Simulation summary

## monoclinic HfO2 (P21/c), S on O's site next to interstitial H, on the O site with 3 Hf neighbours at a mean 2.08 Å, net spin 1 μB at charge 0 and 0 μB at charge -1
DD-r²SCAN results
remark: one charge is never the lowest (negative U); such values missed their lab check
vertical photoluminescence energy for electron capture at charge 0: 1.37 eV
vertical excitation energy from the defect level to the CBM, initial charge state -1: 4.90 eV

## monoclinic ZrO$_{2}$ (P2$_{1}$/c), Pt$_{Zr}$ defect, spin state with total moment 1 μB for defect charge -1 and 0 μB for defect charge -2, metastable form of the defect at charge -1
DFT-HSE06 results
remark: one charge is never the lowest (negative U); such energies were too low in their lab check
vertical photoluminescence energy for electron capture at charge -1: 1.98 eV
vertical excitation energy from the defect level to the CBM, initial charge state -2: 4.04 eV

## bixbyite In$_{2}$O$_{3}$ (Ia$\bar{3}$), Te$_{O}$ defect, total magnetization (μB): 1 for q = +5, 0 for q = +4
DFT-r2SCAN results
remark: one charge is never the lowest (negative U); it has rearranged away from the named sites; an unsure charge correction; one charge would lose its carrier to a band; such energies were too low in their lab check
vertical photoluminescence energy for electron capture at charge +5: 0.91 eV

## beta-Ga2O3 (C2/m), F on O's site next to a vacancy of Ga, on the Ga site with 4 O neighbours at a mean 1.84 Å and the O site with 3 Ga neighbours at a mean 1.91 Å, net spin 3 μB at charge +1 and 2 μB at charge 0, in a metastable form at charge +1
DD-r²SCAN results
remark: the host also self-traps holes; such values missed their lab check
vertical photoluminescence energy for hole capture at charge 0: 0.06 eV
vertical photoionisation energy for hole release from charge state +1: 2.86 eV